Calculations on a (100)-oriented As₂LaSr₃Te surface (space group C2) with PET-MAD yield a ΔE_ads of undissociated NH₃ (relaxed and computed with an ML potential) of -0.99 eV.
With PET-MAD, we obtain for a (001)-oriented CrO₁₄Zn₁₃ surface (space group P1) a ΔE_ads of undissociated NH₃ (relaxed and computed with an ML potential) of -0.96 eV.
With PET-MAD, we obtain for a (130)-oriented HN₅Zr₄ surface (space group I4) a ΔE_ads of undissociated NH₃ (relaxed and computed with an ML potential) of -1.09 eV.
With PET-MAD, we obtain for a (311)-oriented K₄OSn surface (space group F4̄3m) a ΔE_ads of undissociated NH₃ (relaxed and computed with an ML potential) of -0.64 eV.
With PET-MAD, we obtain for a (010)-oriented GeSr₄Zn₂ surface (space group Pnma) a ΔE_ads of undissociated NH₃ (relaxed and computed with an ML potential) of -0.82 eV.
With PET-MAD, we obtain for the (101̄0) surface plane of scandium monosulphide (ScS) (space group P6₃/mmc) a ΔE_ads of undissociated NH₃ (relaxed and computed with an ML potential) of -1.25 eV.
Calculations on a (101̄0)-oriented AsSSc₂ surface (space group P6₃/mmc) with PET-MAD yield a ΔE_ads of undissociated NH₃ (relaxed and computed with an ML potential) of -1.30 eV.